First-principles data

Q: What does PET-OMat-S (machine-learned potential) give for AcZn2PN4 in I-42m?
A: The volume per atom is 12.7 Å³/atom.

Q: What does LDA give for CaLa2SnO6 in R3?
A: The hole conductivity effective mass (directional harmonic mean) is 1.459 mₑ.

Q: What does HSE give for TeSnO4 in P213?
A: The computed smallest direct gap is 3.212 eV and the hole conductivity effective mass (directional harmonic mean) is 2.147 mₑ.

Task: estimate the HSE result for Co3Si in P63/mmc (-2.4% uniaxial strain along [0001]) (remark: without LO-TO splitting).
Answer: highest optical phonon frequency at Γ 404 cm-1

Task: estimate the GGA-PBEsol result for LaCoAl5 in P4/mmm.
Answer: elastic stiffness coefficient c33 196.2 GPa, elastic stiffness coefficient c44 60.59 GPa, Poisson's ratio (Hill) 0.203, polycrystalline longitudinal sound velocity 6.427 km/s, transverse wave speed cT in a polycrystalline solid 3.925 km/s and θD from the mean sound velocity 491.0 K

Q: What does AM05 give for Mg2YAs2 in P-3m1?
A: The computed band gap is 0.00 eV.

Q: What does HSE give for YIn4N5 in I-4m2?
A: The computed smallest direct gap is 1.125 eV.

Task: estimate the HISS result for TaCr2Mn in F-43m.
Answer: density of states within about 0.2 eV of the Fermi energy 0.253 states/eV per atom and ⟨vF⟩ 4.089 10⁵ m/s

Task: estimate the GGA-PBEsol result for Fe5Sn in Cmmm.
Answer: volume per atom 12.4 Å³/atom

Task: estimate the SevenNet-0 (machine-learned potential) result for Cr2Ge2STe3 in R3m (remark: doubtful: it relaxed to a cell whose proportions differ from the given one's by over 8%).
Answer: elastic stiffness coefficient c44 26.07 GPa, Poisson's ratio (Hill) 0.354, polycrystalline longitudinal sound velocity 3.888 km/s, transverse wave speed cT in a polycrystalline solid 1.846 km/s and θD from the mean sound velocity 216.8 K

Q: What does GW (G0W0@PBE) give for Sr2TlInBr6 in R3?
A: The computed band gap is 5.33 eV.

Q: What does GGA-PBEsol give for ZrMoZn4 in F-43m?
A: The bulk modulus B0 is 151 GPa.